Relaxed structures from a DFT study of interstitial H in amorphous In-Ti oxide (In:Ti = 5:1)

They can include metastable forms and reference structures, such as a clean host or a free molecule. Learned potentials proposed many of the starting structures, and made any amorphous part.

A periodic cell (HIn50O95Ti10, charge +1), relaxed in r2SCAN:
156
Lattice="12.6806 0 0 0 12.6806 0 0 0 12.6806" pbc="T T T"
O 9.362 2.296 0.039
O 9.078 9.407 0.083
O 3.326 0.345 0.192
In 0.138 3.204 0.177
In 4.841 11.227 0.363
In 5.234 1.613 0.458
O 2.216 3.167 0.619
In 11.033 8.6 0.632
Ti 3.763 8.017 0.827
Ti 12.141 12.179 0.777
O 8.263 12.406 0.784
O 12.644 1.33 1.152
In 7.513 4.296 1.241
O 0.091 6.987 1.16
O 5.42 5.029 1.29
O 2.891 6.374 1.284
O 7.107 2.257 1.392
Ti 8.734 1.333 1.455
In 10.965 5.793 1.511
O 4.689 9.49 1.538
O 7.37 7.426 1.72
O 1.081 11.83 1.65
O 5.594 12.588 1.685
O 10.553 0.086 1.842
In 2.144 1.132 1.826
O 11.588 10.322 1.821
O 12.001 3.965 1.899
In 3.545 4.35 2.047
O 9.34 4.695 2.087
O 4.148 2.288 2.211
O 2.324 8.756 2.407
O 10.388 7.596 2.465
In 1.379 6.924 2.933
In 0.794 10.212 2.901
O 8.081 10.307 2.918
In 6.126 6.335 2.956
In 11.558 1.52 3.114
O 1.809 4.771 3.129
In 10.121 11.047 3.135
O 9.355 1.885 3.24
In 8.532 8.222 3.223
In 5.063 0.682 3.504
O 0.933 2.275 3.452
O 7.093 4.545 3.464
O 4.425 7.268 3.499
Ti 0.165 4.131 3.596
In 3.963 9.393 3.627
O 12.26 5.866 3.803
O 2.959 0.66 3.904
O 5.153 11.052 3.951
O 12.114 12.147 3.987
In 9.257 4.182 4.108
Ti 6.942 11.142 4.122
O 7.152 0.251 4.182
O 0.192 8.649 4.189
O 4.065 4.278 4.359
O 11.244 3.291 4.498
O 9.932 9.166 4.499
O 2.19 10.51 4.521
O 7.183 7.344 4.636
In 11.183 7.465 4.631
In 2.695 2.715 4.77
In 6.049 3.644 5.021
O 9.595 11.838 5.024
O 1.995 6.861 5.078
O 9.625 5.997 5.153
In 8.77 1.087 5.311
O 5.18 1.795 5.305
In 4.08 6.57 5.477
O 8.121 3.106 5.636
In 2.533 12.24 5.631
O 0.907 3.818 5.694
In 1.661 8.854 5.745
Ti 11.681 12.129 5.731
O 3.913 8.767 5.768
O 7.094 10.344 5.766
O 10.949 1.074 6.164
O 5.785 5.435 6.167
In 9.184 10.009 6.232
Ti 7.369 6.833 6.434
In 1.063 5.693 6.538
O 2.774 1.622 6.599
In 11.84 2.878 6.568
O 11.3 10.537 6.576
O 0.7 12.165 6.624
O 11.933 6.921 6.671
O 4.218 11.698 6.734
In 5.33 9.889 6.907
O 8.855 7.962 7.093
In 4.853 0.957 7.246
O 3.186 5.818 7.288
In 10.056 5.986 7.257
O 6.11 7.788 7.288
O 8.463 1.048 7.454
O 8.009 5.387 7.558
O 10.492 3.966 7.728
O 1.087 8.932 7.705
In 8.266 3.226 7.848
O 5.872 2.902 7.954
H 7.227 0.51 8.104
In 4.946 4.755 8.052
In 0.1 10.729 8.103
O 8.903 10.565 8.186
In 2.208 2.252 8.503
O 0.111 2.542 8.482
O 6.365 0.255 8.596
O 0.582 5.583 8.61
In 12.39 7.629 8.831
In 9.476 12.433 8.844
O 5.92 9.913 8.917
In 9.311 8.787 9.116
O 3.843 1.052 9.221
O 3.163 3.974 9.197
O 10.37 6.907 9.228
O 11.587 12.063 9.23
O 3.76 8.025 9.292
In 2.647 6.215 9.374
In 5.84 7.882 9.437
O 11.429 9.458 9.51
In 12.012 4.262 9.733
O 5.623 5.813 9.68
O 10.11 1.473 9.795
O 1.305 10.916 9.942
In 5.82 2.033 9.985
O 7.836 2.82 9.965
In 12.261 1.108 10.161
In 6.198 11.454 10.232
O 1.213 7.576 10.311
O 9.998 4.433 10.43
In 2.627 9.336 10.373
O 7.841 7.915 10.455
O 8.361 11.716 10.525
O 1.649 1.762 10.581
Ti 9.458 2.721 10.919
Ti 12.091 10.705 10.93
In 2.727 12.625 10.885
In 9.065 6.181 10.987
O 3.991 10.931 11.044
O 11.622 2.723 11.26
In 2.777 3.576 11.3
O 5.812 0.508 11.4
O 0.671 4.737 11.42
O 3.225 5.659 11.365
O 4.914 3.207 11.609
O 0.226 12.359 11.737
In 5.375 5.449 11.777
O 10.66 11.429 12.036
O 7.498 5.27 12.072
O 12.498 9.47 12.064
O 6.676 10.457 12.133
In 1.391 6.626 12.241
Ti 8.764 11.196 12.226
O 5.253 7.564 12.305
O 2.606 8.579 12.331
O 10.455 6.765 12.382
In 7.143 8.473 12.622

A periodic cell (HIn50O95Ti10, charge +1), relaxed in HSE06:
156
Lattice="12.6806 0 0 0 12.6806 0 0 0 12.6806" pbc="T T T"
O 9.426 2.256 0.004
O 9.021 9.405 0.09
In 0.157 3.178 0.201
O 3.364 0.324 0.266
In 4.845 11.217 0.396
In 5.268 1.622 0.479
O 2.233 3.14 0.61
In 10.964 8.613 0.634
O 8.265 12.426 0.746
Ti 3.741 8.015 0.834
Ti 12.127 12.159 0.778
O 12.657 1.314 1.177
In 7.508 4.324 1.248
O 0.105 6.944 1.174
O 7.155 2.28 1.31
O 5.418 5.029 1.302
O 2.928 6.378 1.316
Ti 8.771 1.331 1.416
In 10.962 5.798 1.505
O 4.646 9.493 1.545
O 1.054 11.812 1.658
O 5.634 12.593 1.684
O 10.55 0.076 1.824
In 2.137 1.109 1.837
O 7.328 7.466 1.753
O 11.568 10.312 1.835
O 12.012 3.984 1.889
In 3.556 4.319 2.077
O 9.341 4.693 2.084
O 4.172 2.264 2.191
O 2.322 8.728 2.424
O 10.371 7.591 2.463
In 1.392 6.897 2.948
In 0.793 10.174 2.869
O 8.1 10.313 2.937
In 6.104 6.346 2.976
In 11.555 1.508 3.113
O 1.799 4.761 3.121
O 9.358 1.866 3.207
In 8.527 8.226 3.235
In 10.127 11.057 3.151
In 5.063 0.685 3.499
O 0.931 2.284 3.46
O 7.084 4.562 3.461
Ti 0.153 4.134 3.586
O 4.462 7.304 3.611
In 3.943 9.405 3.635
O 12.276 5.86 3.82
O 2.968 0.661 3.907
O 5.158 11.044 3.932
O 12.086 12.188 3.994
In 9.257 4.179 4.099
Ti 6.938 11.139 4.109
O 7.16 0.224 4.175
O 0.178 8.641 4.176
O 4.059 4.167 4.3
O 11.246 3.277 4.473
O 9.923 9.15 4.519
O 2.167 10.516 4.501
In 11.179 7.452 4.629
O 7.211 7.321 4.651
In 2.647 2.712 4.766
In 6.029 3.657 5.003
O 9.604 11.848 5.029
O 9.651 5.977 5.143
O 2.021 6.887 5.108
In 8.761 1.082 5.299
O 5.263 1.771 5.304
O 8.121 3.093 5.601
In 4.115 6.732 5.612
In 2.536 12.237 5.626
O 0.882 3.842 5.712
In 1.615 8.876 5.728
Ti 11.683 12.143 5.734
O 3.878 8.866 5.807
O 7.091 10.356 5.754
O 10.979 1.077 6.177
O 5.737 5.43 6.157
In 9.176 10.021 6.235
Ti 7.359 6.84 6.437
In 1.064 5.717 6.542
O 2.781 1.64 6.586
In 11.832 2.889 6.571
O 11.278 10.561 6.569
O 0.707 12.119 6.608
O 11.913 6.897 6.67
O 4.227 11.742 6.726
In 5.338 9.946 6.901
O 8.803 7.964 7.091
In 4.894 0.988 7.214
In 10.047 5.967 7.242
O 3.186 5.861 7.329
O 6.048 7.775 7.252
O 8.483 1.043 7.445
O 7.994 5.387 7.509
O 10.441 3.94 7.684
O 1.022 8.899 7.668
In 8.28 3.218 7.81
O 5.917 2.949 7.955
H 7.241 0.506 8.109
In 4.942 4.769 8.058
In 0.056 10.694 8.094
O 8.905 10.562 8.192
In 2.217 2.294 8.477
O 0.127 2.549 8.493
O 6.382 0.276 8.599
O 0.568 5.58 8.61
In 12.365 7.612 8.845
O 5.918 9.918 8.897
In 9.489 12.431 8.852
O 3.922 1.176 9.138
In 9.287 8.768 9.106
O 3.149 4.004 9.202
O 10.336 6.883 9.205
O 11.583 12.048 9.228
In 2.645 6.244 9.397
In 5.819 7.891 9.405
O 3.744 8.055 9.355
O 11.36 9.415 9.514
O 5.597 5.835 9.684
O 10.16 1.459 9.797
In 12.073 4.241 9.767
O 1.152 10.76 9.943
In 5.892 2.086 9.964
O 7.896 2.817 9.957
In 12.332 1.055 10.17
In 6.227 11.438 10.219
O 1.187 7.545 10.324
O 7.823 7.902 10.44
In 2.59 9.358 10.416
O 10.068 4.423 10.466
O 8.333 11.755 10.529
O 1.742 1.705 10.551
In 3.16 0.164 10.882
Ti 9.529 2.701 10.901
Ti 12.093 10.646 10.917
In 9.073 6.165 10.98
O 3.969 10.937 11.039
O 11.699 2.683 11.25
O 5.582 0.503 11.314
In 2.785 3.6 11.304
O 0.704 4.713 11.445
O 3.23 5.667 11.38
O 4.93 3.203 11.596
In 5.374 5.469 11.789
O 0.128 12.327 11.76
O 10.602 11.374 12.031
O 7.493 5.298 12.078
O 12.438 9.439 12.081
O 6.637 10.459 12.119
Ti 8.771 11.2 12.216
In 1.385 6.617 12.256
O 5.239 7.564 12.348
O 2.583 8.558 12.345
O 10.427 6.771 12.394
In 7.117 8.475 12.627

A periodic cell (In50O95Ti10), relaxed in r2SCAN:
155
Lattice="12.6806 0 0 0 12.6806 0 0 0 12.6806" pbc="T T T"
O 9.45 2.217 0.004
In 0.102 3.149 0.103
O 9.074 9.395 0.147
O 3.291 0.354 0.314
In 4.922 11.405 0.362
In 5.236 1.724 0.518
O 2.178 3.083 0.619
In 11.053 8.587 0.617
Ti 12.053 12.215 0.801
O 8.246 12.43 0.796
Ti 3.84 8.07 1.017
O 12.419 1.357 1.105
O 0.05 7.072 1.133
In 7.601 4.407 1.174
O 5.438 4.966 1.189
O 7.165 2.352 1.31
Ti 8.731 1.364 1.425
In 11.006 5.792 1.396
O 2.72 6.269 1.445
O 4.544 9.706 1.454
O 7.434 7.314 1.722
O 0.992 11.917 1.684
O 5.656 0.045 1.757
O 12.34 4.184 1.832
O 11.566 10.284 1.794
In 2.074 1.158 1.886
O 9.532 4.504 1.914
O 10.505 0.018 2.003
In 3.557 4.391 2.058
O 4.15 2.361 2.284
O 2.255 8.89 2.405
O 10.384 7.507 2.489
In 6.013 6.3 2.894
In 1.354 7.06 2.917
In 0.739 10.275 2.945
O 4.459 7.617 3.035
O 8.02 10.275 2.971
O 9.318 1.936 3.236
In 10.094 10.923 3.16
In 11.456 1.438 3.276
O 7.282 4.626 3.328
In 8.494 8.138 3.274
O 0.753 2.056 3.48
In 5.041 0.783 3.559
Ti 0.23 4.069 3.598
O 2.119 4.209 3.583
In 3.928 9.56 3.592
O 2.946 0.607 3.921
O 12.542 5.853 3.872
In 9.301 4.234 4.003
O 4.608 5.041 3.99
O 5.177 11.138 3.951
O 12.137 11.704 4.038
O 0.211 8.631 4.199
Ti 6.948 11.202 4.171
O 7.018 0.349 4.41
O 11.28 3.462 4.416
O 9.911 9.118 4.493
In 11.227 7.425 4.579
O 2.205 10.515 4.595
O 7.087 7.289 4.666
In 2.606 2.58 4.82
In 6.147 3.818 4.912
O 2.11 6.862 5.017
O 9.531 11.828 5.027
O 9.666 6.031 5.088
In 8.796 1.163 5.233
O 4.919 2.161 5.244
In 4.185 6.617 5.425
O 11.141 1.126 5.584
O 8.118 3.22 5.551
In 1.692 8.814 5.747
O 3.993 8.758 5.702
Ti 11.699 11.994 5.717
In 2.575 12.218 5.72
O 0.89 3.73 5.793
O 7.082 10.309 5.752
In 9.175 10.001 6.232
O 5.833 5.434 6.287
In 11.816 2.825 6.545
In 1.109 5.668 6.467
Ti 7.355 6.841 6.466
O 2.729 1.51 6.615
O 11.984 6.911 6.625
O 11.281 10.451 6.592
O 0.682 12.097 6.632
O 4.377 11.769 6.685
In 5.358 9.891 6.916
O 8.854 7.976 7.083
O 3.212 5.806 7.242
In 10.104 6.011 7.205
In 5.076 0.986 7.269
O 8.829 1.33 7.301
O 6.111 7.816 7.312
O 8.087 5.43 7.589
O 10.573 4 7.707
O 1.111 8.896 7.7
In 8.239 3.299 7.808
O 5.997 2.909 7.923
In 4.914 4.683 8.069
In 0.097 10.664 8.132
O 8.853 10.611 8.158
O 0.114 2.444 8.446
In 2.251 2.154 8.52
O 0.6 5.568 8.562
O 6.58 0.218 8.742
In 12.404 7.595 8.845
In 8.773 12.589 8.803
O 5.823 9.893 8.945
O 4.03 1.173 9.111
In 9.31 8.846 9.11
O 3.119 3.959 9.185
O 10.365 6.909 9.182
O 11.633 11.958 9.253
In 2.63 6.161 9.38
In 5.833 7.856 9.437
O 3.75 7.964 9.382
O 11.402 9.402 9.498
In 12.025 4.23 9.652
O 5.613 5.784 9.677
O 9.997 1.267 9.867
In 12.19 1.037 10.049
In 5.879 1.931 10.02
O 7.849 2.815 9.987
O 1.296 10.802 10.008
O 1.205 7.508 10.337
In 6.071 11.43 10.266
O 10.023 4.394 10.398
O 7.836 7.93 10.432
In 2.62 9.248 10.518
O 1.688 1.657 10.55
O 8.297 11.542 10.574
Ti 9.482 2.656 10.888
In 9.09 6.167 10.881
Ti 12.01 10.716 10.918
O 11.631 2.669 11.14
O 3.909 10.949 11.115
In 2.402 12.442 11.181
In 2.789 3.493 11.3
O 0.663 4.693 11.391
O 3.222 5.581 11.404
O 5.793 0.447 11.544
O 4.924 3.168 11.585
In 5.362 5.442 11.768
O 0.234 12.339 11.75
O 7.51 5.364 12.013
O 12.467 9.445 12
O 10.644 11.459 12.092
O 6.658 10.408 12.182
In 1.419 6.564 12.287
O 10.428 6.788 12.321
Ti 8.723 11.164 12.271
O 2.617 8.405 12.434
O 5.25 7.541 12.478
In 7.175 8.415 12.638

A periodic cell (HIn50O95Ti10, charge +1), relaxed in r2SCAN:
156
Lattice="12.6806 0 0 0 12.6806 0 0 0 12.6806" pbc="T T T"
O 9.402 2.31 0.078
In 0.113 3.188 0.145
O 9.072 9.396 0.077
O 3.292 0.304 0.296
In 4.846 11.241 0.443
In 5.191 1.646 0.48
O 2.205 3.143 0.583
In 11.055 8.592 0.593
Ti 3.759 8.022 0.833
Ti 12.13 12.189 0.856
O 8.318 12.406 0.862
O 0.112 6.99 1.127
O 12.606 1.347 1.155
In 7.507 4.337 1.228
O 5.403 5.038 1.271
O 2.887 6.373 1.258
O 7.093 2.297 1.36
Ti 8.696 1.379 1.472
In 10.996 5.809 1.517
O 4.71 9.475 1.565
O 7.383 7.414 1.706
O 1.062 11.865 1.725
O 5.604 12.634 1.717
O 11.616 10.303 1.757
In 2.104 1.153 1.889
O 11.996 3.951 1.888
In 3.524 4.356 2.004
O 10.626 0.085 2.054
O 9.314 4.795 2.079
O 4.129 2.32 2.244
O 2.346 8.766 2.401
O 10.414 7.63 2.452
In 6.107 6.361 2.929
In 1.4 6.941 2.923
In 0.81 10.195 2.936
O 8.102 10.279 2.937
O 1.828 4.78 3.127
In 11.489 1.682 3.168
O 9.321 2.027 3.197
In 8.554 8.192 3.219
In 10.173 10.962 3.167
O 7.05 4.576 3.442
In 5.056 0.682 3.538
O 0.887 2.28 3.466
O 4.394 7.25 3.476
Ti 0.162 4.176 3.6
In 3.989 9.389 3.643
O 12.271 5.923 3.714
O 2.951 0.664 3.923
O 5.2 11.05 3.955
O 7.197 0.27 4.126
In 9.202 4.307 4.097
Ti 6.988 11.159 4.122
O 12.173 11.506 4.1
O 0.255 8.6 4.199
O 4.056 4.27 4.448
O 11.196 3.552 4.497
O 9.947 9.157 4.511
O 7.162 7.386 4.628
In 11.218 7.482 4.631
O 2.274 10.493 4.558
In 2.665 2.711 4.796
In 6.048 3.639 5.03
O 9.584 11.844 5.047
O 2.012 6.831 5.091
In 8.827 1.157 5.179
O 9.562 6.117 5.163
O 5.249 1.749 5.348
O 11.249 1.151 5.421
In 4.085 6.498 5.444
O 8.107 3.178 5.571
O 0.897 3.827 5.659
Ti 11.687 12.007 5.694
In 2.571 12.238 5.685
O 3.952 8.709 5.772
In 1.709 8.832 5.761
O 7.106 10.383 5.795
O 5.838 5.461 6.171
In 9.167 10.005 6.23
Ti 7.405 6.837 6.407
In 11.829 2.834 6.502
O 2.754 1.566 6.562
In 1.09 5.67 6.556
O 0.682 12.081 6.618
O 11.965 6.911 6.651
O 11.147 10.579 6.751
O 4.287 11.68 6.769
In 5.331 9.851 6.893
O 8.911 8.016 7.14
In 10.108 6.001 7.246
In 5.112 0.877 7.29
O 8.95 1.31 7.271
O 3.228 5.807 7.293
O 6.188 7.817 7.294
O 8.069 5.429 7.56
O 10.583 3.988 7.715
O 1.086 8.927 7.708
In 8.284 3.283 7.798
O 6.026 2.936 7.906
In 4.967 4.706 8.039
In 0.084 10.706 8.139
O 8.638 10.571 8.243
O 0.133 2.466 8.406
H 7.652 10.396 8.398
In 2.29 2.158 8.481
O 0.621 5.578 8.609
O 6.617 0.223 8.733
In 12.423 7.609 8.847
In 8.78 0.025 8.87
O 6.133 9.955 8.883
O 4.05 1.147 9.113
O 3.161 3.949 9.167
O 10.423 6.836 9.237
In 9.385 8.735 9.151
O 3.834 8.086 9.266
O 11.618 11.97 9.313
In 2.727 6.223 9.356
In 5.905 7.88 9.425
O 11.376 9.41 9.485
In 12.024 4.23 9.66
O 5.585 5.821 9.659
O 10.044 1.3 9.92
In 5.875 2.01 9.995
O 7.889 2.791 9.952
O 1.316 10.869 9.977
In 12.229 1.065 10.06
O 1.28 7.554 10.285
In 6.05 11.491 10.312
O 10.028 4.389 10.426
O 7.873 7.895 10.447
In 2.64 9.315 10.377
O 1.691 1.661 10.51
O 8.315 11.607 10.597
Ti 9.49 2.68 10.939
Ti 12.011 10.757 10.944
In 9.089 6.133 10.985
O 3.967 10.961 11.089
In 2.437 12.466 11.139
O 11.649 2.674 11.183
In 2.772 3.542 11.255
O 3.22 5.64 11.348
O 0.667 4.703 11.39
O 5.852 0.545 11.493
O 4.909 3.216 11.603
In 5.362 5.443 11.761
O 0.272 12.321 11.791
O 12.451 9.404 11.943
O 7.486 5.267 12.042
O 10.67 11.472 12.125
In 1.395 6.599 12.214
O 6.63 10.454 12.187
O 5.247 7.561 12.3
O 2.605 8.59 12.339
Ti 8.758 11.185 12.282
O 10.458 6.748 12.377
In 7.135 8.47 12.621

A periodic cell (HIn50O95Ti10, charge +1), relaxed in HSE06:
156
Lattice="12.6806 0 0 0 12.6806 0 0 0 12.6806" pbc="T T T"
O 9.413 2.273 0.026
In 0.124 3.171 0.144
O 9.052 9.415 0.063
O 3.276 0.279 0.325
In 5.193 1.646 0.47
In 4.843 11.248 0.456
O 2.211 3.131 0.562
In 11.021 8.598 0.599
Ti 3.747 8.025 0.84
Ti 12.138 12.18 0.884
O 8.342 12.413 0.862
O 0.114 6.964 1.122
O 12.623 1.34 1.16
In 7.495 4.346 1.229
O 7.113 2.307 1.315
O 5.404 5.046 1.28
O 2.905 6.379 1.277
Ti 8.7 1.39 1.436
In 10.983 5.813 1.51
O 4.662 9.49 1.562
O 7.367 7.468 1.731
O 5.596 12.65 1.717
O 11.613 10.291 1.77
O 1.042 11.862 1.761
In 2.106 1.153 1.897
O 12.014 3.979 1.86
In 3.532 4.351 2.017
O 10.668 0.068 2.07
O 9.311 4.775 2.07
O 4.137 2.32 2.218
O 2.337 8.752 2.422
O 10.403 7.626 2.453
In 6.113 6.379 2.931
In 1.394 6.932 2.921
In 0.803 10.182 2.953
O 8.123 10.289 2.969
O 1.82 4.778 3.108
In 11.49 1.671 3.183
O 9.315 1.986 3.167
In 8.561 8.205 3.237
In 10.188 10.962 3.188
O 7.043 4.595 3.439
In 5.053 0.694 3.537
O 0.886 2.293 3.46
O 4.429 7.271 3.527
Ti 0.156 4.184 3.57
In 3.977 9.39 3.65
O 12.277 5.918 3.716
O 2.961 0.674 3.921
O 5.215 11.023 3.935
In 9.205 4.313 4.087
Ti 6.983 11.151 4.129
O 12.167 11.473 4.135
O 7.171 0.25 4.153
O 0.257 8.588 4.207
O 11.196 3.525 4.446
O 4.046 4.241 4.427
O 9.958 9.152 4.531
O 7.198 7.371 4.641
In 11.223 7.474 4.633
O 2.274 10.495 4.565
In 2.639 2.722 4.793
In 6.038 3.663 5.024
O 9.598 11.859 5.049
O 2.024 6.84 5.106
In 8.808 1.153 5.158
O 9.602 6.099 5.153
O 5.263 1.764 5.348
O 11.288 1.149 5.44
O 8.105 3.177 5.532
In 4.09 6.541 5.483
O 0.871 3.861 5.643
Ti 11.691 12.008 5.708
In 2.57 12.25 5.684
O 3.946 8.737 5.796
In 1.705 8.838 5.76
O 7.112 10.389 5.798
O 5.818 5.472 6.173
In 9.171 10.018 6.237
Ti 7.408 6.851 6.415
O 2.675 1.577 6.533
In 11.84 2.851 6.486
In 1.088 5.684 6.557
O 0.688 12.038 6.617
O 11.96 6.901 6.651
O 4.307 11.713 6.738
O 11.12 10.627 6.787
In 5.334 9.879 6.893
O 8.902 8.023 7.131
O 8.886 1.296 7.245
In 10.115 5.991 7.236
In 5.166 0.887 7.268
O 3.228 5.808 7.311
O 6.189 7.825 7.287
O 8.074 5.436 7.521
O 10.556 3.97 7.673
O 1.056 8.917 7.691
In 8.288 3.286 7.762
O 6.064 2.979 7.902
In 4.971 4.715 8.052
In 0.081 10.69 8.149
O 8.631 10.566 8.259
O 0.144 2.494 8.404
H 7.655 10.399 8.407
In 2.309 2.165 8.467
O 0.606 5.581 8.603
O 6.613 0.217 8.74
In 8.753 0.043 8.87
In 12.418 7.604 8.857
O 6.097 9.962 8.888
O 4.107 1.237 9.029
In 9.384 8.718 9.139
O 3.144 3.959 9.178
O 10.418 6.831 9.223
O 3.831 8.066 9.305
O 11.671 11.96 9.346
In 2.718 6.214 9.369
In 5.903 7.883 9.405
O 11.365 9.401 9.481
In 12.05 4.223 9.671
O 5.585 5.831 9.665
O 10.071 1.307 9.864
O 7.919 2.772 9.939
In 12.257 1.069 10.029
In 5.893 2.022 9.985
O 1.306 10.818 10.006
O 1.273 7.53 10.292
In 6.042 11.493 10.324
O 10.054 4.383 10.433
O 7.873 7.887 10.431
In 2.644 9.294 10.402
O 1.72 1.591 10.469
O 8.306 11.645 10.614
Ti 9.52 2.664 10.903
In 9.089 6.121 10.986
Ti 12.014 10.745 10.955
O 3.947 10.964 11.11
O 11.677 2.652 11.172
In 2.386 12.416 11.207
In 2.789 3.535 11.253
O 0.678 4.684 11.391
O 3.222 5.631 11.356
O 5.812 0.557 11.473
O 4.917 3.221 11.595
In 5.359 5.457 11.769
O 0.271 12.281 11.825
O 12.405 9.386 11.942
O 7.48 5.285 12.052
O 10.667 11.467 12.125
In 1.4 6.577 12.223
O 6.611 10.463 12.187
O 5.243 7.562 12.343
O 2.594 8.566 12.349
Ti 8.776 11.203 12.276
O 10.423 6.757 12.392
In 7.124 8.488 12.626

A periodic cell (HIn50O95Ti10, charge +1), relaxed in r2SCAN:
156
Lattice="12.6806 0 0 0 12.6806 0 0 0 12.6806" pbc="T T T"
O 9.437 2.298 0.069
O 9.05 9.367 0.127
In 0.106 3.155 0.157
O 3.286 0.274 0.337
In 4.831 11.221 0.407
In 5.23 1.612 0.451
O 2.196 3.086 0.577
In 11.04 8.594 0.624
Ti 3.746 8.03 0.818
O 8.293 12.431 0.83
Ti 12.064 12.166 0.859
O 12.578 1.331 1.202
In 7.502 4.37 1.225
O 0.117 6.979 1.16
O 7.115 2.314 1.334
O 5.393 5.037 1.266
O 2.917 6.38 1.289
Ti 8.716 1.381 1.466
In 10.98 5.812 1.472
O 4.695 9.473 1.566
O 1.056 11.824 1.622
O 7.345 7.398 1.726
O 5.635 12.6 1.683
O 11.585 10.3 1.797
In 2.095 1.137 1.907
O 12.026 4.007 1.868
O 10.578 0.071 2.039
In 3.548 4.321 2.048
O 9.336 4.755 2.052
O 4.158 2.276 2.175
O 2.337 8.778 2.409
O 10.402 7.6 2.469
In 0.808 10.22 2.927
O 8.089 10.269 2.919
In 6.043 6.371 2.951
In 1.435 6.944 2.963
O 1.829 4.778 3.128
In 11.504 1.613 3.222
O 9.342 2.015 3.203
In 8.53 8.177 3.227
In 10.148 10.962 3.19
O 7.068 4.615 3.417
In 5.069 0.698 3.487
O 0.881 2.283 3.478
Ti 0.145 4.191 3.578
O 4.391 7.296 3.605
In 3.963 9.425 3.653
O 12.33 5.939 3.811
O 2.97 0.686 3.921
O 5.159 11.093 3.953
O 12.241 11.677 4.024
O 7.237 0.245 4.092
In 9.211 4.314 4.082
Ti 6.959 11.15 4.087
O 0.238 8.645 4.208
O 4.082 4.166 4.304
O 11.199 3.547 4.475
O 9.914 9.16 4.511
O 7.145 7.365 4.639
In 11.212 7.505 4.632
O 2.255 10.542 4.559
In 2.63 2.738 4.785
In 6.049 3.667 4.974
O 9.585 6.116 5.149
O 2.059 6.912 5.139
O 9.663 11.866 5.062
In 8.834 1.158 5.178
O 5.35 1.74 5.303
O 11.259 1.169 5.478
O 8.107 3.191 5.554
In 4.153 6.729 5.644
O 0.895 3.844 5.683
Ti 11.77 12.022 5.668
In 2.64 12.269 5.701
In 1.655 8.907 5.787
O 3.924 8.863 5.839
O 7.114 10.399 5.757
O 5.781 5.421 6.174
In 9.202 10.049 6.245
Ti 7.394 6.858 6.422
O 2.805 1.615 6.549
In 11.81 2.886 6.494
In 1.077 5.715 6.522
O 11.329 10.474 6.571
O 11.946 6.949 6.676
O 0.748 12.124 6.65
O 4.355 11.762 6.817
In 5.401 9.914 6.94
O 8.815 8.009 7.109
In 5.363 0.889 7.197
In 10.078 6.035 7.245
O 8.882 1.296 7.268
O 3.208 5.775 7.319
O 6.073 7.779 7.267
O 8.042 5.424 7.542
O 10.548 4.011 7.712
In 8.318 3.29 7.784
O 1.099 8.934 7.761
O 6.028 2.894 7.96
In 4.948 4.669 8.041
In 0.062 10.71 8.133
O 8.869 10.611 8.174
In 2.208 2.161 8.415
O 0.09 2.482 8.409
O 0.598 5.57 8.588
O 6.681 0.222 8.76
In 8.915 12.575 8.816
In 12.377 7.616 8.865
O 4.109 1.14 9.006
O 5.883 9.882 8.973
In 9.27 8.843 9.136
O 3.154 3.862 9.167
O 10.338 6.916 9.213
H 3.993 0.223 9.289
O 3.747 7.97 9.3
O 11.553 11.976 9.254
In 2.643 6.151 9.382
In 5.827 7.834 9.43
O 11.363 9.413 9.528
In 12.045 4.231 9.679
O 5.594 5.766 9.659
O 10.015 1.306 9.905
In 12.208 1.039 10.026
In 6.044 2.006 10.022
O 7.945 2.913 9.965
O 1.226 10.821 10.028
O 1.207 7.51 10.327
In 6.181 11.415 10.297
O 1.746 1.537 10.425
O 7.821 7.904 10.447
In 2.605 9.279 10.354
O 10.091 4.425 10.477
O 8.361 11.527 10.597
Ti 9.54 2.695 10.944
In 9.086 6.167 10.947
Ti 11.957 10.694 10.929
O 3.879 10.974 11.078
O 11.675 2.642 11.173
In 2.792 3.459 11.259
In 2.251 12.345 11.338
O 5.821 0.493 11.437
O 0.679 4.666 11.397
O 3.208 5.567 11.36
O 4.947 3.169 11.566
In 5.351 5.428 11.76
O 0.154 12.363 11.769
O 12.454 9.442 12.015
O 7.484 5.331 12.051
In 1.396 6.562 12.25
O 6.624 10.421 12.196
O 10.637 11.434 12.152
O 5.219 7.554 12.283
O 2.578 8.574 12.33
Ti 8.74 11.152 12.31
O 10.457 6.778 12.356
In 7.128 8.42 12.61
